## CaFe2O4-type BaGd$_{2}$O$_{4}$, (001) facet
r2SCAN results
surface energy γ: 0.85 J/m²

## In$_{2}$SbTe [#123], (210) facet
r2SCAN+rVV10 results
surface energy γ: 0.53 J/m²

## rosiaite-type SrSb$_{2}$O$_{6}$, (0001) facet
r2SCAN results
surface energy γ: 0.92 J/m²

## LaIr2Ge2 [P4/nmm], (112) surface
r2SCAN results
surface energy γ: 1.33 J/m²

## BaZn$_{2}$(BO$_{3}$)$_{2}$ [#19], (011) facet
r2SCAN results
remark: perhaps lowered by a distortion
surface energy γ: 0.84 J/m²

## Pd$_{3}$Au$_{2}$H [#44], (010) facet
r2SCAN results
surface energy γ: 1.31 J/m²

## Zn2OS [I-42d], (101) surface
r2SCAN results
surface energy γ: 0.86 J/m²

## benitoite-type BaSi$_{4}$O$_{9}$, (11-22) facet
r2SCAN results
surface energy γ: 1.18 J/m²

## PbGeS$_{2}$ [#26], (010) facet
r2SCAN+rVV10 results
surface energy γ: 0.50 J/m²

## HfTaN [#129], (111) facet
r2SCAN results
surface energy γ: 2.50 J/m²

## BiGaTeO$_{6}$ [#149], (0001) facet
r2SCAN results
surface energy γ: 0.77 J/m²

## NiPt$_{2}$ [#62], (010) facet
r2SCAN results
surface energy γ: 1.94 J/m²

## NbAsO$_{5}$ [#15], (11-2) facet
r2SCAN+rVV10 results
surface energy γ: 1.07 J/m²

## BaZn$_{3}$Al$_{2}$ [#63], (110) facet
r2SCAN+rVV10 results
surface energy γ: 0.85 J/m²

## B2 ZrIr, (221) facet
r2SCAN results
surface energy γ: 1.52 J/m²

## Sr2LuPaO6 [P21/c], (010) surface
r2SCAN results
surface energy γ: 1.24 J/m²